{"compound": "cubic ZrRhP", "space_group": "No. 216", "method": "PBEsol+SOC", "remark": "without LO-TO splitting", "highest Γ-point phonon frequency [1/cm]": 258}